Computed values

The removal of one surface atom as SiI4(g) on Si0.5Ge0.5(100)-(2×1), one H per dimer atom, with 4.9 H per nm² then replaced by I (1.23 nm² supercell) was studied in rev-vdW-DF2//r2SCAN+rVV10 (remark: not checked against measurements; an upper bound; one random arrangement of the alloy), where its energy cost of removal at the easiest site found, with any ligands abstracted from the surface equals 4.21 eV.

Within RPBE//r2SCAN+rVV10, the removal of one surface atom as SiF4(g) on bare buckled-dimer Si(100), p(2×2) cell, following fluorine adsorption to 3.4 × 10¹⁴ cm⁻² (1.18 nm² supercell) (remark: not checked against measurements; an upper bound) is found to have an energy cost of removal at the easiest site found, with any ligands abstracted from the surface of 3.47 eV.